Simulation summary

formula	system	functional	remark	transition-state energy referenced to the vapour-phase reactant [eV]	transition-state energy relative to that on the clean surface, both referenced to the gas phase [eV]
surface RhCl(CO)2 splitting into RhCl(CO) and CO, all adsorbed, on Al/Rh-terminated RhAl(110) precovered with 5.9 Cl per nm²	1.01 nm² cell	optB88-vdW//rev-vdW-DF2	the same calculation in rev-vdW-DF2 missed its lab check on clean surfaces' barriers	-1.48	1.63
reaction Ru(chd)(cymene)* → Ru(chd)(cyclo[C(CH(CH2)(CH3))CHCHC(CH3)CHCH])* + H* on ruthenium(10-15) covered beforehand with 5.9 NH per nm²	1.69 nm² cell, chd: 1,3-cyclohexadiene, cymene: p-cymene	RPBE//rev-vdW-DF2	the layer rearranges into a higher form than its reference, and a lower one may exist; the search may have missed a lower arrangement of the layer; a lower path, on which other bonds change too, may exist	3.01	4.04